First-principles data

1. MnFe2Co3Ni6 in #10, neutral Fe_Co defect (next to 4 Co, 2 Fe, 2 Mn and 4 Ni), 24-atom simulation cell: r²SCAN density of states within about 0.4 eV of the Fermi energy 0.667 states/eV per atom, DOS spin polarization near EF -57.15 %, net spin magnetisation per cell 38.26 μ_B, highest spin magnetic moment among all atomic sites 3.477 μ_B
2. Hf5ZrRu6 (010) surface in #65, 20.5 Å thick film: GAM density of states within about 0.2 eV of the Fermi energy 0.393 states/eV per atom